Computed values

Task: estimate the DLPNO-CCSD(T)/CBS//B3LYP-D4 plus ωB97M-V/SMD solvation result for the SiF3-N(SiH3)2 + HF reaction in water (Si–N bond breaking, silicon nitride cluster model) (1 further explicit water, etchant at 1 mol/L, associative path) (remark: this method missed its lab check).
Answer: Gibbs energy of the reactant complex relative to the separated reactants (25 °C) 30.7 kJ/mol, Gibbs energy of the first transition state relative to the separated reactants (Si-F forms and H transfer, 25 °C) 47.6 kJ/mol, Gibbs energy of the first intermediate relative to the separated reactants (adduct, 25 °C) 39.7 kJ/mol, Gibbs energy of the second transition state relative to the separated reactants (H transfer, 25 °C) 71.7 kJ/mol, Gibbs energy of the second intermediate relative to the separated reactants (adduct, 25 °C) 0.9 kJ/mol and Gibbs energy of the third transition state relative to the separated reactants (Si-O forms, 25 °C) 14.5 kJ/mol

Task: estimate the r2SCAN-D4/SMD//B3LYP-D4 result for H3PO4-mediated Si–O bond scission in the SiO2 model cluster Si(OH)F2-OSiH3 in water (2 further explicit waters, etchant at 1 mol/L, associative path) (remark: this method missed its lab check).
Answer: Gibbs energy of the reactant complex relative to the separated reactants (25 °C) 2.4 kJ/mol, Gibbs energy of the first transition state relative to the separated reactants (Si-O forms, 25 °C) 21.5 kJ/mol, Gibbs energy of the first intermediate relative to the separated reactants (adduct, 25 °C) 9.1 kJ/mol, Gibbs energy of the second intermediate relative to the separated reactants (adduct, 25 °C) 41.9 kJ/mol and Gibbs energy of the product complex relative to the separated reactants (25 °C) 25.5 kJ/mol